Simulation summary

β-silver orthovanadate | DFT-HSE06 | total magnetic moment per atom: 0.00 μB/atom
HfTaN3 (space group Pnma) | DFT-HSE06 | total magnetic moment per atom: 0.00 μB/atom
corundum-type divanadium trioxide | r2SCAN+rVV10 (remark: the magnetic order is undecided) | total magnetic moment per atom: 0.00 μB/atom
Ca6Pb5 (space group Immm) | r2SCAN+rVV10 | total magnetic moment per atom: 0.00 μB/atom
orthorhombic NbCoBe (space group No. 74) | DFT-PBEsol | total magnetic moment per atom: 0.00 μB/atom
schiavinatoite (NbBO$_4$) | r2SCAN+rVV10 | total magnetic moment per atom: 0.00 μB/atom
Gd4As3 (space group I-43d) | r2SCAN+rVV10 | total magnetic moment per atom: 4.42 μB/atom
CuPdAsSe2 (space group Cmc21) | r2SCANh | total magnetic moment per atom: 0.00 μB/atom
rhombohedral Mg$_2$Pt$_3$Ga (space group No. 166) | DFT-r2SCAN | total magnetic moment per atom: 0.00 μB/atom
β-nickel monoaluminide | DFT-PBEsol | total magnetic moment per atom: 0.00 μB/atom
monoclinic Mg$_8$Hg$_7$ZnO$_{16}$ (space group No. 12) | B3LYP | total magnetic moment per atom: 0.00 μB/atom
Sr4CdO5 (space group R-3m) | DFT-r2SCAN | total magnetic moment per atom: 0.00 μB/atom
DyPt2In (space group P63/mmc) | DFT-r2SCAN (remark: 4f moments left out) | total magnetic moment per atom: 0.00 μB/atom
Ag8BiGa7O16 (space group C2/m) | r2SCANh | total magnetic moment per atom: 0.00 μB/atom
orthorhombic BaLa$_4$O$_6$ (space group No. 63) | DFT-r2SCAN | total magnetic moment per atom: 0.00 μB/atom
cubic ScCu$_4$Ag (space group No. 216) | DFT-r2SCAN | total magnetic moment per atom: 0.00 μB/atom
orthorhombic bismuth metasilicate (space group No. 36) | r2SCAN+D4 | total magnetic moment per atom: 0.00 μB/atom
Sc4HfN4 (space group I4/m) | DFT-r2SCAN | total magnetic moment per atom: 0.00 μB/atom
orthorhombic Ta$_{24}$W$_7$Co (space group No. 69) | DFT-r2SCAN | total magnetic moment per atom: 0.02 μB/atom
monoclinic Ag$_2$MgGeS$_4$ (space group No. 7) | DFT-r2SCAN | total magnetic moment per atom: 0.00 μB/atom
ZrCrGe2 (space group Pbam) | DFT-r2SCAN | total magnetic moment per atom: 0.00 μB/atom
DyCu2Ge2 (space group I4/mmm) | DFT-PBEsol (remark: 4f moments left out) | total magnetic moment per atom: 0.00 μB/atom
orthorhombic MgBe$_2$Te$_3$ (space group No. 36) | DFT-r2SCAN | total magnetic moment per atom: 0.00 μB/atom
tetragonal KAlO$_2$ (potassium metaaluminate) (space group No. 122) | r2SCAN+rVV10 | total magnetic moment per atom: 0.00 μB/atom
Cu3AsSe4 (space group Pmn21) | DFT-r2SCAN | total magnetic moment per atom: 0.00 μB/atom
orthorhombic SrMg$_2$O$_3$ (space group No. 71) | PBE0 | total magnetic moment per atom: 0.00 μB/atom
monoclinic V$_3$Si$_2$O$_8$ (space group No. 14) | DFT-r2SCAN (remark: the magnetic order is undecided) | total magnetic moment per atom: 0.54 μB/atom
NiZnGa (space group P42/mmc) | DFT-r2SCAN | total magnetic moment per atom: 0.00 μB/atom
Ti5Si4 (space group P41212) | DFT-PBEsol | total magnetic moment per atom: 0.00 μB/atom
tetragonal Mg$_2$CdZn$_2$S$_5$ (space group No. 119) | DFT-r2SCAN | total magnetic moment per atom: 0.00 μB/atom
orthorhombic yttrium nickelate perovskite | DFT-r2SCAN | total magnetic moment per atom: 0.20 μB/atom
LaCuOSe (space group P4/nmm) | DFT-HSE06 | total magnetic moment per atom: 0.00 μB/atom